| Formula | Case | Functional | Remark | Core-level Ru 3d5/2 binding energy (from the Fermi level, calibrated to one measured line) [eV] | Core-level Ru 3d5/2 binding-energy shift (relative to the substrate's own line) [eV] |
|---|---|---|---|---|---|
| Ru(0001), with a quarter layer of O in hcp hollows (2×2) | surface Ru atom (bonded to 9 Ru, and to C of the adsorbate; 1.2 Å below the adsorbate-free surface's top heavy atom) beside the adsorbed product of the step Pt(MeCp)Me3 → Pt(MeCp)Me2* + Me*, coverage 0.99 per nm² | PBEsol ΔSCF on r2SCAN+rVV10 geometries | its lab check passed, but had no case like this; the product may have lower forms | 279.65 | -0.35 |